DFT results

- kappa-Co3AlC (Pm-3m): r2SCAN meta-GGA shear modulus 122 GPa, Young's modulus 310 GPa
- trigonal Li2SiF6 (P321): r2SCAN meta-GGA shear modulus 31 GPa, Young's modulus 78 GPa
- YPd2Cd (Fm-3m): r2SCAN meta-GGA shear modulus 26 GPa, Young's modulus 72.1 GPa
- trigonal Li2GeF6 (P-31m): r2SCAN meta-GGA shear modulus 46.4 GPa, Young's modulus 114 GPa
- NaTl-type LiZn (Fd-3m): r2SCAN meta-GGA shear modulus 29.6 GPa, Young's modulus 73.6 GPa
- K2NiF5 (P212121): r²SCAN+U shear modulus 23 GPa, Young's modulus 57 GPa
- monoclinic CuF2: r²SCAN+rVV10 shear modulus 30 GPa, Young's modulus 82 GPa
- hexagonal Al5C3N (P63mc): r2SCAN meta-GGA shear modulus 123.6 GPa, Young's modulus 301 GPa
- cubic Sn4P3S (Pm-3m): GGA-PBEsol shear modulus 31 GPa, Young's modulus 83 GPa
- Nb6GeSb (Pm-3): r2SCAN meta-GGA shear modulus 68 GPa, Young's modulus 182 GPa
- ZnF2 (Pa-3): r2SCAN meta-GGA shear modulus 49 GPa, Young's modulus 130 GPa [observed: ZnF2 (P42/mnm): shear modulus = 39.4 GPa]
- orthorhombic ZrCuGe (Pnma): r2SCAN meta-GGA shear modulus 79 GPa, Young's modulus 200 GPa
- cubic Na24BeTe7F12 (P-43m): r2SCAN meta-GGA shear modulus 23 GPa, Young's modulus 57 GPa
- orthorhombic TbRhO3 (Pnma): r2SCAN meta-GGA shear modulus 78 GPa, Young's modulus 208 GPa
- SrLa4Ti4O15 (P-3c1): GGA-PBEsol shear modulus 82 GPa, Young's modulus 213 GPa
- Rh2O3(II): r2SCAN meta-GGA shear modulus 124 GPa, Young's modulus 320 GPa